Calculated properties

Q: What does r2SCAN+rVV10 give for FrTlH (R-3m)?
A: The interband contribution to ε2 at 3 eV is 4.3 and the interband contribution to ε2 at 5 eV is 4.0.

Q: What does DFT (r2SCAN) give for FeB2 (P63/mmc)?
A: The interband contribution to ε2 at 0.5 eV is 68, the interband contribution to ε2 at 0.75 eV is 17, the interband contribution to ε2 at 1 eV is 22, the interband contribution to ε2 at 1.25 eV is 24, the interband contribution to ε2 at 1.5 eV is 19 and the interband contribution to ε2 at 2 eV is 19.

Task: estimate the DFT (r2SCAN) result for Y2IrAu3Ga4 (P-4m2).
Answer: interband contribution to ε2 at 3 eV 12 and interband contribution to ε2 at 5 eV 6.8

Q: What does DFT (r2SCAN) give for YIr2Ge2 (P4/nmm)?
A: The interband contribution to ε2 at 3 eV is 11 and the interband contribution to ε2 at 5 eV is 8.3.

Q: What does DFT (r2SCAN) give for Sc4PtAu3 (Pmmm)?
A: The interband contribution to ε2 at 3 eV is 5.7 and the interband contribution to ε2 at 5 eV is 9.5.

Q: What does DFT (r2SCAN) give for NiRhZn6 (Fmmm)?
A: The interband contribution to ε2 at 0.5 eV is 93, the interband contribution to ε2 at 0.75 eV is 49, the interband contribution to ε2 at 1 eV is 33, the interband contribution to ε2 at 1.25 eV is 24, the interband contribution to ε2 at 1.5 eV is 18 and the interband contribution to ε2 at 2 eV is 14.

Task: estimate the DFT (r2SCAN) result for V4Mn2Fe3 (P-3m1).
Answer: interband contribution to ε2 at 0.5 eV 71, interband contribution to ε2 at 0.75 eV 57, interband contribution to ε2 at 1 eV 47, interband contribution to ε2 at 1.25 eV 34, interband contribution to ε2 at 1.5 eV 27 and interband contribution to ε2 at 2 eV 21

Task: estimate the DFT (r2SCAN) result for La8Si5As (I-4).
Answer: interband contribution to ε2 at 3 eV 13 and interband contribution to ε2 at 5 eV 7.9

Q: What does DFT (r2SCAN) give for Cu2RhSe2S (C2/m)?
A: The interband contribution to ε2 at 3 eV is 7.9 and the interband contribution to ε2 at 5 eV is 5.8.

Q: What does DFT (r2SCAN) give for SrGa2Ge (Pnma)?
A: The interband contribution to ε2 at 3 eV is 18 and the interband contribution to ε2 at 5 eV is 6.5.

Task: estimate the DFT (r2SCAN) result for ZrNbAl (I4/mmm).
Answer: interband contribution to ε2 at 3 eV 17 and interband contribution to ε2 at 5 eV 8.6

Q: What does DFT (r2SCAN) give for Sc5NiAl4 (P4/mmm)?
A: The interband contribution to ε2 at 3 eV is 15 and the interband contribution to ε2 at 5 eV is 5.9.

Q: What does DFT (r2SCAN) give for TcRh6Sn (P4/mmm)?
A: The interband contribution to ε2 at 3 eV is 19 and the interband contribution to ε2 at 5 eV is 6.1.

Task: estimate the DFT (r2SCAN) result for SrRh2Al3 (Cmcm).
Answer: interband contribution to ε2 at 3 eV 6.2 and interband contribution to ε2 at 5 eV 6.4

Task: estimate the DFT (r2SCAN) result for Y2CuGa (P4/mmm).
Answer: interband contribution to ε2 at 3 eV 13 and interband contribution to ε2 at 5 eV 7.3

Q: What does DFT (r2SCAN) give for SrIr2Sb2 (C2/m)?
A: The interband contribution to ε2 at 0.5 eV is 22, the interband contribution to ε2 at 0.75 eV is 19, the interband contribution to ε2 at 1 eV is 16, the interband contribution to ε2 at 1.25 eV is 13, the interband contribution to ε2 at 1.5 eV is 12 and the interband contribution to ε2 at 2 eV is 16.

Q: What does DFT (r2SCAN) give for Nb3W2Mo (Cmmm)?
A: The interband contribution to ε2 at 3 eV is 21 and the interband contribution to ε2 at 5 eV is 22.

Q: What does DFT (r2SCAN) give for Sc3HfAs4 (Cmmm)?
A: The interband contribution to ε2 at 3 eV is 12 and the interband contribution to ε2 at 5 eV is 11.

Task: estimate the DFT (r2SCAN) result for TaWAl6 (P4/mmm).
Answer: interband contribution to ε2 at 0.5 eV 43, interband contribution to ε2 at 0.75 eV 19, interband contribution to ε2 at 1 eV 12, interband contribution to ε2 at 1.25 eV 8.6, interband contribution to ε2 at 1.5 eV 8.6 and interband contribution to ε2 at 2 eV 26

Q: What does DFT (r2SCAN) give for LaCuZn11 (C2/m)?
A: The interband contribution to ε2 at 3 eV is 12 and the interband contribution to ε2 at 5 eV is 5.8.

Task: estimate the DFT (r2SCAN) result for Ba2Ni5Ge4 (C2/m).
Answer: interband contribution to ε2 at 0.5 eV 53, interband contribution to ε2 at 0.75 eV 31, interband contribution to ε2 at 1 eV 21, interband contribution to ε2 at 1.25 eV 18, interband contribution to ε2 at 1.5 eV 16 and interband contribution to ε2 at 2 eV 13

Q: What does DFT (r2SCAN) give for LaPt3Cu2 (P6/mmm)?
A: The interband contribution to ε2 at 3 eV is 12 and the interband contribution to ε2 at 5 eV is 5.7.

Q: What does DFT (r2SCAN) give for Sr2CuAu3Al4 (P-4m2)?
A: The interband contribution to ε2 at 0.5 eV is 106, the interband contribution to ε2 at 0.75 eV is 54, the interband contribution to ε2 at 1 eV is 31, the interband contribution to ε2 at 1.25 eV is 26, the interband contribution to ε2 at 1.5 eV is 21 and the interband contribution to ε2 at 2 eV is 14.

Q: What does DFT (r2SCAN) give for Mg2Cu3Ga2 (C2/m)?
A: The interband contribution to ε2 at 0.5 eV is 62, the interband contribution to ε2 at 0.75 eV is 59, the interband contribution to ε2 at 1 eV is 32, the interband contribution to ε2 at 1.25 eV is 25, the interband contribution to ε2 at 1.5 eV is 28 and the interband contribution to ε2 at 2 eV is 28.